Q: What does r2SCAN give for interstitial Si in beta-silicon nitride (spin-polarized, total moment 0 μB at charge state 0 and 1 μB at charge state -1) (remark: the spin is unsure; a lower electronic state was found; such values missed their lab check)?
A: The relaxation energy (charge 0, from the geometry of charge -1) is 1.24 eV and the relaxation energy (charge -1, from the geometry of charge 0) is 1.45 eV.